Simulation summary

r²SCAN gives the (10-12) surface of SrTa4O11 (P6322) (ending in O over Ta2O, O and 5 O, from the bulk band edges) a CBM depth below vacuum of 3.09 eV. HSE predicts that the Br5RbSn2(001) surface (No. 140) (top layer a half layer of Sn2Br, then 2 Br, from the bulk band edges) has a CBM depth below vacuum of 3.32 eV. HSE gives the sulvanite-type Cu3NbTe4(110) surface (top layer a half layer of Cu2Te2, then CuNbTe2, from the bulk band edges) a CBM depth below vacuum of 3.36 eV. r²SCAN+U predicts that the nickel tungstate(011) surface (No. 13) (top layer O, then Ni, from the bulk band edges) has a CBM depth below vacuum of 3.52 eV.